First-principles data

Be and Sn co-doped wurtzite AlN (16.7% and 16.7% of cation sites, respectively), stress-free, one Al$_{32}$Be$_8$Sn$_8$N$_{48}$ SQS, homogeneous ferroelectric reversal along the path through the layered-hexagonal nonpolar reference / r2SCAN+rVV10 (remark: not checked against measurements) / energy barrier for polarization reversal 291.4 meV per formula unit / relative energy of the reversed state (initial state = 0, dopants not redistributed) -3.0 meV per formula unit / spontaneous polarisation along c, taken as half the switched charge 133.6 μC cm⁻²
wurtzite GaN with Lu on 33.3% of the cation sites, (0001) film at +3% biaxial strain, one quasi-random Ga32Lu16N48 cell, uniform polarization reversal through the layered hexagonal structure / r2SCAN meta-GGA (remark: not checked against measurements) / energy barrier for polarization reversal 218.2 meV per formula unit / relative energy of the reversed state (initial state = 0, dopants not redistributed) 1.2 meV per formula unit / spontaneous polarisation along c, taken as half the switched charge 95.6 μC cm⁻²
polar orthorhombic (Pca21) ZrO$_2$ with N on 1.56% of the anion sites and H on 1.56% of the anion sites, Zr$_{32}$O$_{62}$NH cell at zero stress, most favorable ferroelectric switching path found without constraints in 32 formula units / r2SCAN meta-GGA (remark: not checked against measurements; its saddle is one of uniform reversal) / energy barrier for polarization reversal 37.3 meV per formula unit
Pca2₁ HfO$_2$ with an uncompensated oxygen-vacancy concentration of 3.12% of the O sublattice, Hf$_{32}$O$_{62}$ supercell of a (001) film at -2% biaxial strain, uniform switching path through the tetragonal structure / r2SCAN meta-GGA (remark: not checked against measurements) / energy barrier for polarization reversal 80.9 meV per formula unit / relative energy of the reversed state (initial state = 0, dopants not redistributed) 0.0 meV per formula unit / spontaneous polarisation along c, taken as half the switched charge 59.3 μC cm⁻²
ZrO$_2$ (polar orthorhombic Pca2₁) doped with Zn on 3.12% of the cation sublattice and charge-balanced by vacancies on 1.56% of O sites, -2% biaxially strained (111) film, disorder represented by a single Zr$_{31}$ZnO$_{63}$ SQS, concerted polarization flip via Pbcm as the oxygens pass between cations from one side of their plane to the other / HSE06 on r2SCAN+rVV10 geometries (remark: not checked against measurements) / energy barrier for polarization reversal 139.9 meV per formula unit
Ce-doped wurtzite Zn$_{0.67}$Mg$_{0.33}$O with Ce on 2.08% of cation sites and charge-compensating vacancies on 2.08% of cation sites, stress-free, one Zn$_{30}$Mg$_{16}$CeO$_{48}$ SQS, homogeneous ferroelectric reversal along the path through the layered-hexagonal nonpolar reference / DFT (PBEsol) (remark: not checked against measurements; probably an upper bound) / energy barrier for polarization reversal 61.0 meV per formula unit
Sc,Cl-codoped polar orthorhombic ZrO$_2$ (Pca2₁) with Sc on 3.12% of cation sites and Cl on 1.56% of anion sites, zero external stress, single Zr$_{31}$ScO$_{63}$Cl SQS cell, concerted ferroelectric switching via tetragonal geometry / r2SCAN meta-GGA (remark: not checked against measurements) / energy barrier for polarization reversal 51.8 meV per formula unit / relative energy of the reversed state (initial state = 0, dopants not redistributed) 9.2 meV per formula unit / spontaneous polarisation along c, taken as half the switched charge 50.8 μC cm⁻²
ZrO$_2$:S in the polar Pca21 orthorhombic phase, 3.12% anion-site substitution, Zr$_{32}$O$_{62}$S$_2$ simulation cell under stress-free conditions, homogeneous 180° switching through the Pbcm structure with oxygen crossing the metal-atom planes / r2SCAN+rVV10 (remark: not checked against measurements) / energy barrier for polarization reversal 87.8 meV per formula unit / relative energy of the reversed state (initial state = 0, dopants not redistributed) 0.1 meV per formula unit / spontaneous polarisation along c, taken as half the switched charge 58.3 μC cm⁻²
Zr-doped wurtzite AlN with Zr on 6.25% of cation sites and charge-compensating vacancies on 2.08% of cation sites, film orientation (0001), -1% biaxial strain, single quasi-random Al$_{44}$Zr$_3$N$_{48}$ supercell, lowest unconstrained path located for switching 48 formula units / DFT-LDA (remark: not checked against measurements) / energy barrier for polarization reversal 78.6 meV per formula unit
charge-compensated Al/Y co-doped polar orthorhombic HfO$_2$ (Pca2_1) with Al on 3.12% and Y on 3.12% of cation sites and vacancies on 1.56% of O sites, zero external stress, one special quasi-random Hf$_{30}$AlYO$_{63}$ cell, domain-wall-free switching with interchange of the spacer and polar layers / HSE06 on r2SCAN+rVV10 geometries (remark: not checked against measurements; may be too low, as this method's own top may lie elsewhere; another path to the same state is lower) / energy barrier for polarization reversal 44.4 meV per formula unit
polar orthorhombic ZrO$_2$ (No. 29) with Al on 12.5% of cation sites, filling adjacent cation planes perpendicular to the b axis one after another, and compensating vacancies on 3.12% of O sites, Zr$_{28}$Al$_4$O$_{62}$ cell at zero stress, most favorable ferroelectric switching path found without constraints in 32 formula units / HSE06 on r2SCAN+rVV10 geometries (remark: not checked against measurements; the polar phase is strongly distorted) / energy barrier for polarization reversal 88.7 meV per formula unit
HfO$_2$ (polar orthorhombic Pca2₁) doped with Y on 6.25% of the cation sublattice and charge-balanced by vacancies on 1.56% of O sites, (111) film, 0% biaxial strain, Hf$_{30}$Y$_2$O$_{63}$ SQS cell, homogeneous polarization switching via the tetragonal phase / DFT-LDA (remark: not checked against measurements) / energy barrier for polarization reversal 60.9 meV per formula unit / relative energy of the reversed state (initial state = 0, dopants not redistributed) 16.3 meV per formula unit / spontaneous polarisation along c, taken as half the switched charge 51.7 μC cm⁻²
polar orthorhombic (Pca21) ZrO2 with La on 9.38% of the cation sites and V on 9.38% of the cation sites, stress-free, one quasi-random Zr26La3V3O64 cell, lowest unconstrained path found for polarization reversal in 32 formula units / r2SCAN+rVV10 (remark: not checked against measurements; the polar phase is strongly distorted) / energy barrier for polarization reversal 19.3 meV per formula unit
Ca and Ti co-doped wurtzite GaN (8.33% and 8.33% of cation sites, respectively), film orientation (0001), +2% biaxial strain, single quasi-random Ga$_{40}$Ca$_4$Ti$_4$N$_{48}$ supercell, lowest unconstrained path located for switching 48 formula units / r2SCAN meta-GGA (remark: not checked against measurements) / energy barrier for polarization reversal 79.0 meV per formula unit
polar orthorhombic (Pca21) HfO$_2$ with Al on 12.5% of the cation sites and W on 6.25% of the cation sites, stress-free, single Hf$_{26}$Al$_4$W$_2$O$_{64}$ special quasirandom structure, collective polarization reversal through the Pbcm intermediate with oxygen crossing the cation planes / r2SCAN+rVV10 (remark: not checked against measurements) / energy barrier for polarization reversal 171.3 meV per formula unit / relative energy of the reversed state (initial state = 0, dopants not redistributed) 0.3 meV per formula unit / spontaneous polarisation along c, taken as half the switched charge 81.6 μC cm⁻²
HfO$_2$:S in the polar Pca21 orthorhombic phase, 1.56% anion-site substitution, no applied stress, Hf$_{32}$O$_{63}$S supercell, polarization reversed uniformly by way of the tetragonal phase / DFT-LDA (remark: not checked against measurements; the tetragonal structure is no minimum here, so the path may pass by others) / energy barrier for polarization reversal 93.3 meV per formula unit / relative energy of the reversed state (initial state = 0, dopants not redistributed) 0.1 meV per formula unit / spontaneous polarisation along c, taken as half the switched charge 58.8 μC cm⁻²